With LAK on r2SCAN geometries, we obtain for an In atom (neighbours O at 2.04, 2.05, 2.07 and 2.14 Å; nearest metal In at 3.38 Å; 2.38 Å from the defect) at an O vacancy (charge +1; the missing O was bonded to 4 In; nearest metals In at 2.0 Å, In at 2.3 Å, In at 2.4 Å, In at 2.8 Å and In at 4.0 Å) in amorphous In2O3 (remark: a learned potential made the glass; it may ionize in a larger cell; this form is never the stable one in HSE06) a s contribution to the local spin moment in the PAW sphere of 0.002 electrons, a p component of the local spin magnetization in the PAW sphere of 0.000 electrons and a d-projected spin population within the atomic PAW sphere of 0.003 electrons.
With ωB97M-V/SMD//B3LYP-D4, we obtain for the aqueous cleavage of the B-O bond of [B(OH)3-OSiH3]⁻ (a cluster model of borosilicate glass) by HF with H3O⁺ (3 further explicit waters, etchant at 1 mol/L, its parts already together, dissociative path) (remark: this method missed its lab check; the change with temperature is unreliable) a largest free energy barrier at 80 °C measured from the reactants or any preceding minimum of 31.2 kJ mol⁻¹ and a log10 of the per-bond transition state theory rate in s⁻¹ at 80 °C with 1 M preformed etchant complex of 8.3.
Calculations on subsurface interstitial P under the Ni-terminated δ-Ni2Si(100) surface (axes b < a < c, 1.9 P atoms/nm², most stable site up to 2.15 Å deep) with rev-vdW-DF2 (remark: a host atom moved far off its site) yield a largest shift in a host atom's position of 1.44 angstrom and an elastic energy of the host crystal of 1.40 eV.
Calculations on HCOO on Mo(111) (supercell area of 1.2 nm²) with RPBE//rev-vdW-DF2 (remark: lies above a mixture of thinner and denser layers in rev-vdW-DF2) yield a ΔE_f per adsorbate at θ = 10.0 nm⁻² (ref. H2O(g), CH4(g), H2(g)) of 1.91 eV.
Calculations on the gas-phase reaction Si(CH3)3(OCH(CH2N(CH3)2)(CH3)) → CH3N(CH3)CH2C(CH3)O + SiH(CH3)3 with ωB97M-V//PBE0-D3(BJ) (remark: this method missed its lab check on main-group barriers) yield a ΔH‡_298 (single step) of 288.6 kJ mol⁻¹.
With r2SCAN ΔSCF on HSE06 geometries, we obtain for an O atom (bonded to 1 H at 0.96 Å and 1 Si at 1.61 Å with an angle of 123°; 5.7 Å into the amorphous SiO2 from the interface) in a stack of Si0.75Ge0.25(110)/SiO2 heterostructure with the Si0.75Ge0.25 epitaxially strained to Si (remark: atoms' shifts narrowly missed their lab check; one small model of the interface) an O 1s BE shift (reference: mean peak position inside the amorphous SiO2 film) of 0.31 eV.
Calculations on an O atom (bonded to 4 In at 2.14 to 2.47 Å) in amorphous In-Ga-Zn-O (In:Ga:Zn = 4:1:1) (pristine, quenched model 1) with r2SCAN with semicore states (remark: such values missed their lab check; a learned potential made the glass) yield a nuclear quadrupole coupling constant C_Q of ¹⁷O of 2.30 MHz.
With ωB97M-V//ωB97X-D3(BJ), we obtain for the gas-phase DEA reaction MoBr(CO)3 + e⁻ → Mo(CO)3 + Br⁻ (remark: not checked against measurements) a thermochemical threshold at 0 K of -0.11 eV.
With scalar-relativistic r2SCAN, we obtain for an isolated pair of neutral Be and Ar atoms (lowest electronic state found, positive if the Ar end is positive) a μ(R = 0.07 Å) of 2.16 D, a μ(R = 0.1 Å) of 2.63 D, a μ(R = 0.125 Å) of 2.57 D, a μ(R = 0.15 Å) of 2.54 D, a μ(R = 0.2 Å) of 2.49 D and a μ(R = 0.25 Å) of 2.35 D.
Calculations on an O atom (bonded to 2 Si at 1.64 to 1.65 Å with an angle of 167°; 2.6 Å into the amorphous SiO2 from the Si/SiO2 interface at the channel's lower face) in a stack of ZrO2/SiO2 gate stack on Si(001) with hybrid DFT (HSE06) (remark: one small model of the interface) yield an IAO partial charge on O in the ground state of -0.92 e.
With LAK on r2SCAN geometries, we obtain for an O atom (bonded to 1 In and 2 Ga; 2.77 Å from the defect) at interstitial H (charge -1; as H on metal; nearest metals Ga at 1.6 Å, In at 2.2 Å, Ga at 3.0 Å, Zn at 3.0 Å and Ga at 3.3 Å) in amorphous In-Ga-Zn oxide (In:Ga:Zn = 2:3:1) (remark: such values missed their lab check; a learned potential made the glass; usually not the lowest form at this charge; includes a lasting rearrangement of the glass) a nuclear quadrupole coupling constant C_Q of ¹⁷O of 4.41 MHz.
Calculations on the gas-phase reaction [GaCl2(SH)]2 → 2 GaCl2(SH) with a collision-limit estimate on ωB97M-V//PBE0-D3(BJ) (remark: not checked against measurements) yield a log10 of an upper bound on the high-pressure rate constant in s⁻¹ at 200 °C of 6.9, a log10 of an upper bound on the high-pressure rate constant in s⁻¹ at 300 °C of 9.2 and a log10 of an upper bound on the high-pressure rate constant in s⁻¹ at 400 °C of 10.9.
With ωB97X-D3(BJ), we obtain for the prereaction complex for the ligand exchange WCl6(g) + AlI3(g) → WCl5I(g) + AlClI2(g) (total electron spin 0) a ΔS(298 K, 1 bar) relative to separated reactants of -160.0 J/(mol K) and a net Hirshfeld charge on the first reactant moiety of 0.32 e.
With r2SCAN+rVV10, we obtain for an antiparallel bilayer of PtS2 with its upper layer shifted 1/6 of the cell's long diagonal from AbC CbA stacking (under a vertical pressure of 2 GPa, sites lettered from the bottom, anions in capitals, AbC AcB is at 1/3) (remark: not checked against measurements) a relative energy (enthalpy) vs. AbC AcB stacking of 128.67 meV per unit cell, an interlayer spacing d (between the facing atomic planes) of 3.129 angstrom and an electrostatic potential jump from the vacuum below to the vacuum above of 25.1 mV.
With transition-state theory on rev-vdW-DF2//r2SCAN+rVV10, we obtain for the reaction Ru(tmm)(CO)3 → Ru(tmm)(CO)2* + CO (Ru(tmm)(CO)3 = tricarbonyl(trimethylenemethane)ruthenium) at a full inhibitor layer of ethanol (bound by EtOH + OH* → C2H5O* + H2O; 5.6 per nm²), less one molecule per cell, on Cu2O(100) slab with 5.6 bridge-bonded OH per nm² (native Cu oxide model) (1.43 nm² periodic slab, gas held at 10 Pa) (remark: not checked against measurements; with estimated vibrations) an Arrhenius activation energy at 250 °C, relative to the adsorbed state of 2.61 eV, a log10(k/s⁻¹) from the adsorbed state at 250 °C of -12.8, a log10(k_−1/s⁻¹) for the reverse step at 250 °C of 0.6, an Arrhenius activation energy for product desorption into the gas phase at 250 °C of 1.07 eV, a base-10 logarithm of the product desorption rate constant in s⁻¹ at 250 °C of 5.5 and a log10 of the probability of reaction per gas-surface collision at 250 °C of -26.1.
Calculations on the Sc_Hf defect in HfO4Zr (Pc) (ordered alloy, ground-state structure in each charge state) with hybrid DFT (HSE06) (remark: not checked against measurements) yield a ΔE_f (q = -1, E_F = E_VBM) at a hydrostatic volume change ΔV/V_0 = -1.5% of 17 meV, a ΔE_f (q = -1, E_F = E_VBM) at a hydrostatic volume change ΔV/V_0 = +1.5% of -16 meV, a strain-induced shift in formation energy under -2% in-plane biaxial strain on (001), q = -1, E_F = E_VBM of -14 meV, a strain-induced shift in formation energy under +2% in-plane biaxial strain on (001), q = -1, E_F = E_VBM of -7 meV, a ΔE_f (q = -1, E_F = E_VBM) at -1% strain under uniaxial stress along [100] of -25 meV and a ΔE_f (q = -1, E_F = E_VBM) at +1% strain under uniaxial stress along [100] of 22 meV.
Calculations on the reaction O-H* + InMe3 → O-InMe2* + CH4 (first ligand exchange) on OH-terminated α-Al2O3(0001) with a bridging-OH coverage of 15.3 per nm² (1.37 nm² supercell) with rev-vdW-DF2//r2SCAN+rVV10 (remark: not checked against measurements) yield an adsorption energy before reaction, E(adsorbed) − E(separated) of -1.06 eV, a net reaction energy including product desorption, from separated reactants to separated products of -1.38 eV, an energy change from the separated reactants to the separated products, at the energetically preferred site found of -1.45 eV, an energy change from separated reactants to products still adsorbed on the surface of -1.53 eV and a desorption energy of the gas-phase product of 0.15 eV.
Calculations on the gas-phase reaction Al(CH3)3 + SiH3NHSiH3 → Al(N(SiH3)2)(CH3)2 + CH4 (second reactant: a molecular model of an imide bridge; surface modeled: silicon nitride) with transition-state theory with Eckart tunneling on ωB97M-V//ωB97X-D3(BJ) (remark: not checked against measurements) yield a common logarithm of the limiting high-pressure reaction probability per collision at 100 °C of -8.2, a common logarithm of the limiting high-pressure reaction probability per collision at 200 °C of -7.8, a common logarithm of the limiting high-pressure reaction probability per collision at 300 °C of -7.5 and a common logarithm of the limiting high-pressure reaction probability per collision at 400 °C of -7.2.
Calculations on the gas-phase oxidative addition Ru(C2H5)Cp(CO) + HI → RuH(C2H5)CpI(CO) with ωB97X-D3(BJ) yield a Ru partial charge in the first reactant (Hirshfeld scheme) of 0.29 e, an I–H bond length (reacting bond, second reactant) of 1.61 angstrom, an I–H Mayer bond order in the second reactant (reacting bond) of 0.99 and an I Hirshfeld charge (reactant 2) of -0.06 e.
With hybrid DFT (HSE06), we obtain for the Li_Ga defect in AsGa (net charge -2 e) (remark: from a small supercell, whose images affect the defect strongly) an on-site IFC of Li (isotropic) of 4.8 eV/Å².
Calculations on the gas-phase dissociative ionization e⁻ + GeH2(py) → GeH2 + pyridine⁺ + 2 e⁻ (py: pyridine) with ωB97M-V//ωB97X-D3(BJ) (remark: not checked against measurements) yield a thermochemical threshold at 0 K of 10.14 eV.
With ωB97M-V/SMD//B3LYP-D4, we obtain for Ga–P bond cleavage in Ga(OH)2(H2O)-PH2 (a cluster model of GaP) by HF in aqueous solution (1 further explicit water, etchant at 1 mol/L, a path on which the metal first binds the new group) (remark: this method missed its lab check; includes the metal's uptake of water; the metal may hold too few waters) an electronic energy ΔE of the product complex referenced to the free reactants of -58.8 kJ mol⁻¹.
With DFT (r2SCAN), we obtain for an O atom (bonded to 1 In, 1 Ga and 1 Zn; 3.68 Å from the defect) at interstitial H (charge -1; as a hydroxyl; nearest metals Ga at 2.6 Å, In at 2.7 Å, In at 2.8 Å, In at 2.9 Å and Zn at 2.9 Å) in amorphous In-Ga-Zn oxide (In:Ga:Zn = 1:4:1) (remark: such values missed their lab check; a learned potential made the glass; metals trap two of the electrons, and in HSE06 such forms are almost never as stable as charge +1; includes a lasting rearrangement of the glass) a nuclear quadrupole coupling constant C_Q of ¹⁷O of 5.39 MHz and an EFG asymmetry parameter η of 0.68.
Calculations on CO on clean β-Ga2O3(010) (coverage 0.73 × 10¹⁴ cm⁻², molecular state) with RPBE-D3//r2SCAN+rVV10 (remark: the surface is metastable, as it has a lower form; a bond of the surface opens) yield a binding energy to the surface (negative if bound) of -1.21 eV.